{"compound": "lone Cd atom on a substrate-free h-BN monolayer having a divacancy", "system": "where the atom settles on the sheet", "method": "r2SCAN+rVV10", "Bader charge of Cd [e]": 0.63, "Hirshfeld moment of Cd [μB]": 0.00, "net spin moment [μB]": 0, "shortest Cd-N distance [Å]": 2.02, "shortest Cd-B distance [Å]": 2.14}
{"compound": "one Cd atom on free-standing monolayer graphene with a pore from four removed atoms (one C and its three nearest neighbours) edged by 6 atoms each bearing one H", "system": "where the atom settles on the sheet", "method": "r2SCAN+rVV10", "Bader charge of Cd [e]": 0.04, "Hirshfeld moment of Cd [μB]": 0.00, "net spin moment [μB]": 2, "shortest Cd-C distance [Å]": 3.48}
{"compound": "In1 P1", "space_group": "F-43m", "system": "Cd_In at the (111) intrinsic stacking fault, defect charge of -1", "method": "r2SCAN meta-GGA", "Bader charge of Cd (on the site nearest the fault plane) [e]": 0.65, "distance from Cd to its nearest atom (on the site nearest the fault plane) [Å]": 2.564, "Bader charge of Cd (far from the fault) [e]": 0.64, "distance from Cd to its nearest atom (far from the fault) [Å]": 2.559}
{"compound": "B1 P1", "space_group": "F-43m", "system": "cadmium on a boron site at a coherent twin boundary (CTB) on (111), twinned by rotation, not reflection, net charge -1", "method": "r2SCAN (VASP)", "Bader charge of Cd (on the site nearest the fault plane) [e]": 0.4, "shortest Cd-P distance (on the site nearest the fault plane) [Å]": 2.305, "displacement of Cd off its site (on the site nearest the fault plane) [Å]": 0.03, "shortest Cd-P distance (far from the fault) [Å]": 2.304, "displacement of Cd off its site (far from the fault) [Å]": 0.01}
{"compound": "an extra Cd atom in amorphous InGaZnO4", "system": "charge +2, mean over cells", "method": "r2SCAN meta-GGA", "remark": "a learned potential made the glass", "Bader charge of Cd (at the transition state of migration) [e]": 1.25, "net spin moment (at the transition state of migration) [μB]": 0, "distance from Cd to its nearest atom (at the transition state of migration) [Å]": 2.04, "strain energy of the glass (at the transition state of migration) [eV]": 3.88}